Computed values

LiTlGeF6 (space group P312) by DFT-PBEsol -> K_0 30 GPa
ordered Rb0.5K1.5O (space group P-4m2) by PET-OMAD-S (machine-learned potential) -> K_0 31 GPa
CoPtBr6 (space group R-3) by PET-OMat-S (machine-learned potential) -> K_0 28 GPa
KNaMg2Bi2 (space group P4mm) by DFT-PBEsol -> K_0 23 GPa